Simulation summary

formula	symmetry	system	theory	remark	result
α-cristobalite SiO2(101) with 4.9 single silanols per nm²	-	C atom (in C6H17HfN2O; bonded to 3 H and N; 3.1 Å above the adsorbate-free surface's top heavy atom) of the adsorbed product of the step O-Hf(NEtMe)3* + H2O → O-Hf(NEtMe)2(OH)* + HNEtMe (earlier: Hf(NEtMe)4 binds at O-H and loses NEtMe as HNEtMe), coverage 0.61 per nm²	PBEsol ΔSCF on r2SCAN+rVV10 geometries	not checked against measurements; the product may have lower forms	binding-energy offset of the C 1s photoemission line from that of C bonded to one N and 3 H in Hf(NMeEt)4 gas 0.33 eV
decomposition CH₃CHCH₂* → CH₂CHCH₂* + H* over Ni-terminated δ-Ni₂Si(100), indexed with b < a < c	-	-	rev-vdW-DF2	-	r(C···H) of the scissile bond in the transition structure 1.58 Å; transition-state imaginary-mode wavenumber with immobile slab atoms, sign dropped 887 cm-1; net adsorbate charge at the transition state from Bader analysis -0.19 e; ZPE correction to E_a,fwd -0.16 eV
NH₃-mediated Si–N bond cleavage in the Si(NH₂)₃-N(SiH₃)₂ cluster model of SiN_x in water	-	3 further explicit waters, etchant at 1 mol/L, an alternative to the lowest path found, associative path	ωB97M-V/C-PCM//B3LYP-D4	this method missed its lab check; ωB97M-V's Si-N barriers are far below those from measured etch rates	ΔG‡(25 °C, largest rise from reactants or any earlier minimum) 137.7 kJ mol⁻¹
zinc-blende GaAs	F-43m	interstitial Fe	r2SCAN	-	net atomic charge of Fe from Bader analysis, defect charge state +2 0.72 e; net atomic charge of Fe from Bader analysis, defect charge state +1 0.55 e; net atomic charge of Fe from Bader analysis, defect charge state 0 0.33 e
interstitial O in amorphous In-Ga-Zn oxide (In:Ga:Zn = 1:4:1)	-	at a site where it rests at charge 0 as a peroxide ion, with O bonded to Ga at 1.89 Å, In at 2.11 Å, and O bonded to Ga at 1.94 Å, Zn at 2.10 Å	DD-PBE0	a learned potential made the glass; not checked against measurements, and a related check on crystals missed; a single hole may be bound too weakly; one site in one model	effective U parameter (correlation energy) -0.25 eV
fluorinated silicate glass (SiOF) containing 7 at.% F (Si₃₆F₈O₆₈ cell)	-	one NH3 molecule, at one cell's lowest site, centred 1.19 Å from the nearest atom of the undisturbed glass, closest contact N to Si 1.97 Å, at rest	r2SCAN+rVV10	the glass is a bond-switching model	7th highest harmonic vibrational wavenumber of the guest in the rigid glass 820 cm-1; 8th highest harmonic vibrational wavenumber of the guest in the rigid glass 780 cm-1; 9th highest harmonic vibrational wavenumber of the guest in the rigid glass 440 cm-1; 10th highest harmonic vibrational wavenumber of the guest in the rigid glass 240 cm-1; 11th highest harmonic vibrational wavenumber of the guest in the rigid glass 200 cm-1; 12th highest harmonic vibrational wavenumber of the guest in the rigid glass 200 cm-1
pristine TiN(100)	-	reaction Ru(tmm)(CO)3 → Ru(tmm)(CO)2* + CO* (Ru(tmm)(CO)3 = tricarbonyl(trimethylenemethane)ruthenium) at a full inhibitor layer of butanal (bound by butanal → C4H7O* + ½ H2; 5.6 per nm²), 1.78 nm² cell, gas at 10 Pa	transition-state theory on rev-vdW-DF2//r2SCAN+rVV10	not checked against measurements; a higher saddle may lie on the way; from a constrained structure, not a true saddle; the inhibitors move aside, over an unknown barrier; with estimated vibrations	common logarithm of the rate coefficient for the reverse process (per second) at 250 °C -0.4
β-Si₃N₄(0001) surface with 6.0 NH₂ and 6.0 NH groups per nm²	-	N atom (in BCl2H5HfN3; bonded to 2 H, B and Hf) of the adsorbed product of the step Hf-N-H* + BCl3 → Hf-N-BCl2* + HCl (earlier: HfCl4 binds at N-H and loses Cl as HCl, then NH3 replaces the grafted group's Cl with NH2, releasing HCl (three times)), coverage 0.67 per nm²	r2SCAN ΔSCF on r2SCAN+rVV10 geometries	not checked against measurements; the product may have lower forms	N 1s BE shift from N with 3 bonded H neighbors in NH₃ vapor -3.06 eV; N 1s BE shift, initial-state part (reference: N bonded to 3 H in gas-phase NH₃) -0.71 eV; final-state term of ΔBE(N 1s) vs. gas-phase NH₃ (reference N bonded to 3 H) -2.35 eV
TiSi	Pnma	randomly distributed Ti vacancies, 6.2 per 100 lattice sites, or 12% of the Ti sites	PBEsol	-	r.m.s. atomic displacement √⟨u²⟩ relative to the lattice sites 0.10 Å; largest principal strain against the perfect crystal at equal volume (in any cell, uncertain by up to 2 points) 1.0 %
an isolated pair of neutral P and Ge atoms	-	lowest electronic state found, relative to the separate atoms	scalar-relativistic PBE0	not checked against measurements	interaction energy at a separation of 0.2 Å 9088.3 eV; interaction energy at a separation of 0.25 Å 5674.6 eV; interaction energy at a separation of 0.3 Å 3678.5 eV; interaction energy at a separation of 0.35 Å 2478.7 eV; interaction energy at a separation of 0.4 Å 1740.8 eV; interaction energy at a separation of 0.45 Å 1269.3 eV
near-interface oxygen vacancy in a-Al₂O₃/a-InGaZnO₄	-	0.4 Å into the amorphous Al2O3 from interface 2, at a site bonded to 2 Al + 2 In	HSE06	one site in one model; one charge is only metastable; includes a wider rearrangement of the stack; not converged with the cell's size; an unsure charge correction; a lower structure may be missing; this method missed its lab check	(+2/0) charge transition level above the VBM of amorphous Al₂O₃ 3.14 eV; E_CBM(a-Al₂O₃) − ε(+2/0) 2.30 eV
bare Pt(111)	-	one impact of a neutral 14.3 eV Xe atom, incident at 45° from the normal, on a line that passes 1.61 Å from Pt at the top and 0.84 Å from Pt at the top, slab at 0 K, depths below the host's highest atom, negative above it	r2SCAN molecular dynamics	one trajectory, not a mean	potential energy gain after 323.4 fs 1.87 eV
gas-phase reaction GaI3 + H2O → GaI2(OH) + HI	-	-	ωB97M(2)//PBE0-D3(BJ)	not checked against measurements	ΔH(298 K) of reaction 67.6 kJ mol⁻¹
P21/c Hf₀.₅Zr₀.₅O₂ co-doped with 12.5% Y and 6.25% Ti on the cation sublattice, charge-compensated by vacancies on 3.12% of O sites	-	stress-free, one quasi-random Hf13Zr13Y4Ti2O62 cell	LDA	not checked against measurements	shortest pseudocubic lattice parameter 5.109 Å; intermediate edge length of the pseudocubic cell 5.176 Å; length of the longest pseudocubic cell edge 5.219 Å
CH₃_ad on the CoSi(100) facet terminated by both Co and Si and already bearing O adatoms at an areal density of 7.7 nm⁻²	-	1.17 nm² cell	rev-vdW-DF2	the surface itself rearranges; the layer rearranges into a lower form than its reference; the layer has a lower arrangement that the search missed	d(C_ads–Si_surf), shortest 1.89 Å; d(C_ads–Co_surf), shortest 2.34 Å; longest C-H bond length in the adsorbate 1.14 Å
hcp Ru(0001) / 4 atomic planes of bcc Ta(110) / fcc Rh(111) junction	-	listed from the bottom up, matched at 11:9:11 surface cells, strained by up to 0.3%, each crystal's close-packed rows turned from the last one's by 5° then 5°	PBEsol + Landauer transport	the same calculation in r2SCAN missed its lab check on sharp joins of pure metals; an idealized interface	RA product 1.60 fΩ m²; 1 − T̄ for electrons incident from the lower Ru (T̄ = mean transmission probability) 72.1 %; average electron reflection coefficient, incident from the top Rh 78.5 %; area-normalised Landauer conductance, G/A 0.4700 ×10¹⁵ S/m²